Simulation summary

SrSiP$_{2}$ (I$\bar{4}$2d); r2SCANh; mean atomic volume 23 Å^3/atom
sodium palladium hydride (Na$_{2}$PdH$_{6}$) (P$\bar{3}$m1); HSE06; calculated energy band gap 3.4 eV
PdGeF$_{8}$ (Imm2); HSE06; enthalpy of formation -1.8 eV atom⁻¹
lutetium scandium oxide (LuSc$_{3}$O$_{6}$) (R3); r2SCAN; enthalpy of formation -3.8 eV atom⁻¹